MgCu$_{4}$Ag (F-43m); r2SCAN; CIE 1976 lightness: 87; a* value: 4; b*: 10; C* (CIELAB color): 10